{"formula": "clean AlAs(110)", "case": "neutral Si atom on As's site, 1.36 nm² cell", "xc": "RPBE//r²SCAN+rVV10", "remark": "r2SCAN+rVV10 missed its lab check", "total-energy difference E_surface layer − E_6th layer [eV]": -0.18, "E_seg (layer 6 → layer 3), negative if favorable [eV]": 0.09, "segregation energy from the sixth to the fourth atomic layer, negative if favourable [eV]": -0.02}
{"formula": "splitting of surface-bound NH into adsorbed hydrogen and nitrogen atoms on Al/Ru-terminated RuAl(110)", "xc": "harmonic transition-state theory on RPBE//rev-vdW-DF2", "200 °C forward rate constant, log10(k/s⁻¹)": 1.7, "300 °C forward rate constant, log10(k/s⁻¹)": 3.8, "400 °C forward rate constant, log10(k/s⁻¹)": 5.2, "common logarithm of the rate constant of the back reaction in s⁻¹ per site, at 300 °C and unit coverages": 1.1}
{"formula": "4H-SiC", "case": "Ru_{Si}, 4H polytype, charge -1, spin 1/2, on the hexagonal site of Si, about Cs symmetry, nucleus: C with 4 Si at 1.88 to 1.90 Å, 4.77 Å from the atom with the most spin, mean of 2 alike", "xc": "r²SCAN on HSE06 geometries", "Voronoi spin population of the atom [electrons]": 0.019}
{"formula": "a bilayer of GaSe-type GaInS2 (S-Ga-In-S from the bottom) on HfSe2 in AbC AbbA stacking", "case": "sites lettered from the bottom, anions in capitals, strained to a common lattice", "xc": "r²SCAN+rVV10", "remark": "not checked against measurements", "spacing of the atomic planes bounding the van der Waals gap [Å]": 3.094, "electrostatic potential offset between vacuum plateaus (top minus bottom) [mV]": -365.4, "wavenumber of the rigid-layer shear mode [cm⁻¹]": 15.7, "wavenumber of the rigid-layer breathing mode [cm⁻¹]": 27.3, "2D electron density lost by the bottom layer to the top layer [×10¹² cm⁻²]": 0.10}
{"formula": "decomposition of H2O* to OH* + H* on the (110) surface of molybdenum precovered with ethylbenzene at 1.7 molecules per square nanometer", "case": "1.75 nm² cell, PhEt: ethylbenzene", "xc": "rev-vdW-DF2", "remark": "the search may have missed a lower arrangement of the layer", "oxygen-hydrogen distance in the activated complex (bond being broken) [Å]": 1.23, "imaginary frequency of the transition state (magnitude, rigid slab) [cm⁻¹]": 1213, "transition-state net Bader charge of the adsorbate [e]": -0.44, "E_ZPE(TS) − E_ZPE(IS) [eV]": -0.18}
{"formula": "surface reaction SiH2Cl2* ⟶ SiH2Cl* + Cl* over Si-terminated MnP-type RhSi (011) (b < a < c) bearing 12.6 Si per nm² of precoverage", "case": "slab area 1.58 × 10⁻¹⁴ cm² per cell", "xc": "harmonic transition-state theory on RPBE//rev-vdW-DF2", "remark": "the surface itself rearranges; the search may have missed a lower arrangement of the layer", "common logarithm of the rate constant of the back reaction in s⁻¹ per site, at 300 °C and unit coverages": -1.1}
{"formula": "C", "sg": "Fd-3m", "case": "30° Shockley partial dislocation with an Na interstitial, Burgers vector 1/6⟨112⟩, line along ⟨110⟩, glide plane (111), core structure: glide set, with its core atoms paired along the line, one defect per 10.1 Å of line", "xc": "r2SCAN", "distance between Na and its closest neighboring atom at the core, charge +1 [Å]": 1.91, "Löwdin charge on Na at the dislocation core in charge state +1 [e]": 0.85, "separation between the most favourable binding site and the centre of the dislocation core in charge state +1 [Å]": 0.1, "excess Voronoi volume, in the undecorated dislocation core, of the lowest-energy site for defect charge +1 [%]": 7.5}
{"formula": "the reaction Si3H8* → SiH3SiH2SiH2* + H* on Si-terminated TaSi2(10-12) precovered with 9.2 Cl per nm²", "case": "1.53 nm² cell", "xc": "RPBE//rev-vdW-DF2", "remark": "the surface itself rearranges; an adsorbed state may be short-lived; it may split as it lands; the layer has a lower arrangement that the search missed; the layer rearranges into a higher form than its reference, and a lower one may exist; may include a further rebuilding of the surface; the layer is metastable; getting through the layer probably has a higher barrier; the reactant is unbound in this method, so this means little; the top lies below the separated reactants or products", "energy barrier for the surface reaction from the adsorbed initial state [eV]": 1.96}
{"formula": "VSi2", "sg": "P6_222", "case": "C40-type, sheared along [-12-1-3] on the (11-21) plane, remaining stresses relaxed to zero", "xc": "PBEsol", "remark": "the same calculation in r2SCAN missed its lab check", "ideal shear strength (ISS) taken as the first peak in true stress [GPa]": 22.5}
{"formula": "hydrolytic cleavage of the indium–nitrogen bond of the InN model compound In(OH)F(H2O)-NHIn(OH)2(H2O) by H2O in an aqueous medium", "case": "extra explicit H2O: 3, medium: pure water, reaction: hydrolysis", "xc": "LC-ωPBE-D3(BJ)/SMD//B3LYP-D4", "remark": "this method missed its lab check; includes the metal's uptake of water; the metal may hold too few waters; forms with a further bridge, which can be much lower, were left out", "free energy of the pre-reaction complex with respect to the isolated reactants at 25 °C [kJ/mol]": -33.6, "Gibbs energy of the transition state relative to the separated reactants (In-N breaking and H transfer, 25 °C) [kJ/mol]": 30.3}
{"formula": "gas-phase oxidative addition of PH3 at Pt(CH3)2(cod) to form PtH(CH3)2(PH2)(cod)", "case": "cod: 1,5-cyclooctadiene", "xc": "transition-state theory with Eckart tunneling on r²SCAN-D4//ωB97X-D3(BJ)", "remark": "the same calculation in ωB97M-V missed its lab check on rates; may be far slower at low pressure", "log₁₀ of the rate coefficient in cm³ molecule⁻¹ s⁻¹ at 100 °C in the high-pressure limit": -26.0, "log₁₀ of the rate coefficient in cm³ molecule⁻¹ s⁻¹ at 200 °C in the high-pressure limit": -23.5, "log₁₀ of the rate coefficient in cm³ molecule⁻¹ s⁻¹ at 300 °C in the high-pressure limit": -21.9, "log₁₀ of the rate coefficient in cm³ molecule⁻¹ s⁻¹ at 400 °C in the high-pressure limit": -20.7}
{"formula": "reaction of Hf(OH)3-NH2 (a model cluster for the oxidized hafnium nitride surface) with H2O2 in water that breaks the Hf–N bond without O–O cleavage", "case": "3 additional explicit H₂O, etchant at 1 mol L⁻¹, path starting with binding of the new group at the metal center", "xc": "r²SCAN-D4/SMD//B3LYP-D4", "remark": "this method missed its lab check; includes the metal's uptake of water; the metal may hold too few waters", "free energy of the pre-reaction complex with respect to the isolated reactants at 25 °C [kJ/mol]": -128.4, "Gibbs free energy of the first transition state (Hf-O bond formation) relative to the separated reactants at 25 °C [kJ/mol]": -92.9, "relative free energy ΔG of IM1 at 25 °C (bond still intact, new ligand other than water at the metal centre, separated reactants taken as zero) [kJ/mol]": -113.7, "G_rel of the 2nd TS (2 H transfers, T = 25 °C, zero at isolated reactants) [kJ/mol]": -102.3, "free energy of intermediate 2, with the bond unbroken and a new non-aqua ligand on the metal centre, relative to the isolated reactants at 25 °C [kJ/mol]": -136.4, "TS3 Gibbs energy vs. free reactants (2 H transfers, 25 °C) [kJ/mol]": -131.9}
{"formula": "fragmentation of surface-bound Si3H8 into SiH3SiH2 and SiH3 adsorbates on Si-terminated NbSi2(10-12) after preadsorption of 16.9 × 10¹⁴ Nb atoms/cm²", "case": "slab area 1.53 × 10⁻¹⁴ cm² per cell", "xc": "rev-vdW-DF2", "remark": "this method missed its lab check on clean surfaces' barriers; the surface itself rearranges; the layer rearranges into a lower form than its reference; the layer is metastable; only an estimate, as no saddle converged; a reactant or product has no intact minimum", "E_TS − E(gas-phase reactant) [eV]": -2.44}
{"formula": "adsorbate-free Al(111)", "case": "band of the antisymmetric deformation of CH3 bonded to C (5 modes per cell) at the reacting site after the step Ru(dmbd)(CO)3 → Ru(dmbd)(CO)2* + CO* (dmbd = 2,3-dimethylbutadiene), computational cell 1.1 nm² in area", "xc": "rev-vdW-DF2", "remark": "such values missed their lab check in r2SCAN+rVV10; the product may have lower forms", "intensity-weighted centroid of the harmonic frequencies [cm⁻¹]": 1420}
{"formula": "the gas-phase ion-pair formation e⁻ + SeCl(NEt2) → SeCl⁻ + NEt2⁺ (rearranged) + e⁻", "xc": "r²SCAN-D4//ωB97X-D3(BJ)", "remark": "not checked against measurements", "thermochemical threshold at 0 K [eV]": 5.09}
{"formula": "NbAs", "sg": "I4_1md", "case": "free-standing (112) nanofilm (thickness 0.68 nm), [1-10] transport at 300 K, asymmetrically terminated film of 6 atomic planes, Nb-terminated top side decorated with ordered Cl adatoms at an areal density of 3.2 nm⁻²", "xc": "RPBE on rescaled r²SCAN geometries", "remark": "not checked against measurements; functionals differ widely on its moments; very sensitive to the Fermi level; for the clean film: very sensitive to the Fermi level", "ballistic conductance normalised by that of the bare film for the same transport direction": 1.37}
{"formula": "amorphous GaZnO_x (Ga/Zn = 1/2)", "case": "O atom (bonded to 1 Ga and 2 Zn; 2.22 Å from the defect) at interstitial H (charge +1; as a hydroxyl; nearest metals Zn at 2.5 Å, Ga at 2.5 Å, Zn at 2.6 Å, Zn at 2.9 Å and Zn at 3.1 Å)", "xc": "HSE06 on r²SCAN geometries", "remark": "such values missed their lab check; a learned potential made the glass", "nuclear quadrupole coupling constant C_Q of ¹⁷O [MHz]": -4.35}
{"formula": "4H-SiC with SiO2 films on its polar faces", "case": "Si atom (bonded to 3 C at 1.90 to 1.95 Å and 1 Si at 2.51 Å; 1.9 Å from the defect's centre; 3.2 Å into the 4H-SiC from the interface at the Si face (0001) of 4H-SiC) at a C vacancy (charge -2; 1.3 Å into the 4H-SiC from the interface at the Si face (0001) of 4H-SiC) in a stack", "xc": "HSE06 ΔSCF", "remark": "atoms' shifts narrowly missed their lab check; one small model of the interface; the frozen core made Si's shifts 12% too large in test molecules", "shift in the silicon 2p core-electron binding energy from its mean inside the pristine 4H-SiC [eV]": -1.88}
{"formula": "Si2CN4", "sg": "Aea2", "case": "Y_{Si}", "xc": "HSE06", "shortest Y–N separation, defect charge +3 [Å]": 2.30, "off-center distance of the Y dopant, charge state +3 [Å]": 2.03, "shortest Y–N separation, defect charge 0 [Å]": 2.18, "off-center distance of the Y dopant, charge state 0 [Å]": 0.95, "shortest Y–N separation, defect charge -1 [Å]": 2.18, "off-center distance of the Y dopant, charge state -1 [Å]": 0.63}
{"formula": "amorphous In-Ga-Zn-O (In:Ga:Zn = 10:1:1)", "case": "O atom (bonded to 4 In; 3.90 Å from the defect) at interstitial H (charge -1; as a hydroxyl; nearest metals In at 2.4 Å, In at 2.5 Å, In at 2.7 Å, In at 2.9 Å and Ga at 3.2 Å)", "xc": "HSE06 on r²SCAN geometries", "remark": "such values missed their lab check; a learned potential made the glass; it may ionize in a larger cell; metals trap two of the electrons, and in HSE06 such forms are almost never as stable as charge +1; includes a lasting rearrangement of the glass", "nuclear quadrupole coupling constant C_Q of ¹⁷O [MHz]": -2.27}
{"formula": "single I atom on the Ir(111) surface bearing 1.9 CH3C5H4 per nm²", "case": "slab area 1.61 × 10⁻¹⁴ cm² per cell", "xc": "rev-vdW-DF2", "d(I_ads–Ir_surf), shortest [Å]": 2.76}
{"formula": "Si dangling bond (backed by two O and one Si) with added O near the interface of SiO2 on Si0.75Ge0.25(110) strained to Si", "case": "d_int = 1.4 Å (in a-SiO2, from interface #1)", "xc": "r2SCAN", "remark": "one site in one model; the site was built around H, so may be tight; a lower structure may be missing; the passivant also bonds to other atoms; not checked against measurements", "energy gain on capture of a free O atom (positive if bound) without change of the charge state -1 [eV]": 8.59, "binding energy with respect to free atomic oxygen (positive if favorable) for a Fermi level at the Si0.75Ge0.25 valence band edge [eV]": 7.58, "oxygen binding energy referenced to the isolated atom (Fermi energy at the center of the Si0.75Ge0.25 bandgap, positive if favorable) [eV]": 7.90, "O binding energy relative to the gas-phase atom (positive when bound, electron chemical potential at the Si0.75Ge0.25 CBM) [eV]": 8.18}
{"formula": "BN", "case": "recoiling B atom, hexagonal BN structure, bonded to 3 N, 192-atom cell at 0 K, at r2SCAN+rVV10's lattice, kicked about 3° off [11-20], 33° from pointing at a bonded neighbour, on a line that passes 0.1 Å from the B atom 2.5 Å ahead, one trajectory after a recoil of 81 eV", "xc": "r²SCAN molecular dynamics", "distance of the primary knock-on atom (PKA) from its initial position at 257.54 fs [Å]": 0.56}
{"formula": "self-trapped holes (a peroxide at charge +2) in amorphous Ga-Zn oxide (Ga:Zn = 1:5)", "case": "within a few angstroms of a valence-band-edge oxygen atom, originally with one gallium neighbor at 1.89 Å and zinc neighbors at 2.02, 2.08 and 2.16 Å", "xc": "r2SCAN", "remark": "a learned potential made the glass; not checked against measurements, and a related check on crystals missed; one site in one model", "E_CBM - E(2+/0) [eV]": 1.27, "E(2+/0) - E_VBM [eV]": 0.10}
{"formula": "SiHN(CH3)2* → N(CH3)2* + SiH* on the Ni/Si-terminated NiSi(010) surface (b < a < c)", "xc": "harmonic transition-state theory on r²SCAN+rVV10//rev-vdW-DF2", "remark": "the same calculation in rev-vdW-DF2 missed its lab check on barriers", "200 °C forward rate constant, log10(k/s⁻¹)": 10.0, "300 °C forward rate constant, log10(k/s⁻¹)": 10.6, "400 °C forward rate constant, log10(k/s⁻¹)": 11.1, "common logarithm of the rate constant of the back reaction in s⁻¹ per site, at 300 °C and unit coverages": 11.5}
{"formula": "Si(111) covered by 1 ML H (one per top Si atom)", "case": "etch step (*Si)2SiI2 + I(g) → (*Si)SiI3 + *Si• (I• breaking the Si-Si back bond; once the site has reacted with 1 HI), periodic surface cell, 1.15 nm² in area", "xc": "r²SCAN+rVV10", "remark": "not checked against measurements; without the halogen atom's spin-orbit coupling", "pre-reaction adsorption energy, negative for a bound state [eV]": -0.64}
{"formula": "amorphous In-Ga-Zn oxide (In:Ga:Zn = 1:2:1)", "case": "Ga atom (neighbours O at 1.86, 1.87 and 1.90 Å; H at 1.56 Å; nearest metal Ga at 2.99 Å; 1.56 Å from the defect) at interstitial H (charge -1; as H on metal; nearest metals Ga at 1.6 Å, Zn at 2.2 Å, Zn at 2.6 Å, Ga at 3.1 Å and Ga at 3.2 Å)", "xc": "LAK on r²SCAN geometries", "remark": "such values missed their lab check; a learned potential made the glass; usually not the lowest form at this charge; includes a lasting rearrangement of the glass", "⁷¹Ga quadrupolar coupling constant C_Q [MHz]": -20.0, "EFG tensor asymmetry": 0.67}
{"formula": "amorphous Si4O5N2", "case": "reaction Si-N + HBr → Si-Br + H-N of one molecule with one Si-N bond, at one 1.73 Å bond picked as typical, with the attacked Si bonded to 2 O and 2 N, and the leaving N to 3 Si at angles of 123° and 125° to the bond", "xc": "r²SCAN+rVV10", "remark": "a learned potential made the glass; the attacked bond doesn't fully break", "change in zero-point energy on reaction (from the free molecule and the empty glass) [eV]": 0.17}
{"formula": "m-ZrO2", "case": "Nb_{Zr}-C_{O} complex, charge 0, spin 1/2, on the O site with 4 Zr at a mean 2.21 Å, about C1 symmetry, nucleus: Zr with 6 O at 2.04 to 2.29 Å and 1 C at 2.38 Å, 2.38 Å from the atom with the most spin", "xc": "PBEsol on HSE06 geometries", "remark": "hardly checked against measurements for such a metal; this charge is never the stable one; the isotropic part lacks core polarization", "b(⁹¹Zr) (axial hf coupling, A∥ = a + 2b) [MHz]": -12.4}
{"formula": "Mo2C", "sg": "Pbcn", "case": "Mg diffusion via vacancies, on the Mo site, paired with a V_Mo, axes a < c < b", "xc": "r2SCAN", "remark": "not checked against measurements", "E_b(solute–vacancy), with E_b > 0 for attraction [eV]": 0.22}
{"formula": "amorphous In-Ga-Zn-O (In:Ga:Zn = 1:3:2)", "case": "O atom (bonded to 3 Ga at 1.85 to 1.89 Å), undefected host, quenched structure no. 6", "xc": "HSE06 on r²SCAN geometries", "remark": "such values missed their lab check; a learned potential made the glass", "nuclear quadrupole coupling constant C_Q of ¹⁷O [MHz]": 6.23}
{"formula": "bare Co(0001) substrate", "case": "ordered monolayer of the thiol C11H25NS (R-SH → RS* + ½ H2, R = 11-aminoundecyl), 4.76 molecules per square nanometre, with 1 in the computational cell", "xc": "r²SCAN+rVV10 on rev-vdW-DF2 geometries", "remark": "not checked against measurements; uncertain by about 0.2 μB", "adsorption-induced change in the spin magnetic moment of the ferromagnetic slab [μB per molecule]": 0.0}